{"compound": "BiOS₂Y", "space_group": "Ima2", "method": "DFT (PBEsol)", "B_0 [GPa]": 78}
{"compound": "As₂H₂O₆Zr", "space_group": "P3̄m1", "method": "HSE06+D3", "remark": "doubtful: two programs disagree under rVV10", "theoretical band gap [eV]": 6.1}
{"compound": "Br₄Cs₂Pb", "space_group": "C2/m", "method": "DD-RSH-CAM", "theoretical lowest direct bandgap [eV]": 5.167}
{"compound": "FeSi-type GaPd", "method": "r2SCAN meta-GGA", "resistivity ρ at 300 K [micro-ohm cm]": 14}
{"compound": "SeTeW", "space_group": "C2/m", "system": "(100)-plane biaxial strain: -3%", "method": "r2SCAN+D3(BJ)", "unit-cell edge length a [Å]": 15.18, "unit cell dimension b [Å]": 3.256, "unit cell dimension c [Å]": 6.048, "crystal density [g/cm3]": 9.413, "mean nearest-neighbour distance [Å]": 2.595, "smallest first-neighbour distance of tellurium [Å]": 2.788}
{"compound": "LaNaOSe", "space_group": "P4/nmm", "method": "r2SCAN meta-GGA", "theoretical band gap [eV]": 3.4}
{"compound": "LaNbO₆Pb₂", "space_group": "I4/m", "method": "MACE-MPA-0 (machine-learned potential)", "E_form [eV atom⁻¹]": -2.3}
{"compound": "Pd₂PtSn", "space_group": "P4/mmm", "system": "(001)-plane biaxial strain: -3%", "method": "LAK", "average electron speed at the Fermi level [10⁵ m/s]": 2.752, "energy relative to the unstrained structure [meV atom⁻¹]": 22.37, "average in-plane stress (tensile positive) [GPa]": -7.896}
{"compound": "Al₄GaN₅", "space_group": "Immm", "method": "HSE06 hybrid DFT", "theoretical band gap [eV]": 4.5}
{"compound": "CoLa₂Sn", "space_group": "R3m", "system": "(112̄0) plane strained biaxially by +1.6%, remaining dimensions unchanged", "method": "r2SCAN meta-GGA", "remark": "without LO-TO splitting", "ω_max(Γ) [1/cm]": 177}
{"compound": "Mg₂OS", "space_group": "Cmmm", "system": "strained +5.4% in shear between [010] and [100]", "method": "DFT (PBEsol)", "static dielectric constant ε_0": 7}
{"compound": "Ni₄PtTi", "space_group": "F4̄3m", "method": "EAM (force field)", "longitudinal wave speed c_L in a polycrystal [km s⁻¹]": 5.160, "v_t (polycrystal) [km s⁻¹]": 2.617, "Θ_D (elastic) [K]": 378.4}
{"compound": "Cu₂SSe₃SnZn", "space_group": "Cm", "system": "using the Cu₂CdSnSe₃S cell parameters", "method": "PET-OMat-S (machine-learned potential)", "lowest ω_opt(Γ) (< 0 if imaginary) [1/cm]": 60.96}
{"compound": "LiSrAs", "space_group": "P-6m2", "method": "DFT (PBEsol)", "average electron effective mass [m₀]": 0.79}
{"compound": "AlN₃Sc₂", "space_group": "C2/m", "method": "r2SCAN meta-GGA", "remark": "without LO-TO splitting", "ω_max(Γ) [1/cm]": 765}
{"compound": "AgAuTe2", "space_group": "P3m1", "method": "HSEsol+SOC", "theoretical band gap [eV]": 0.0}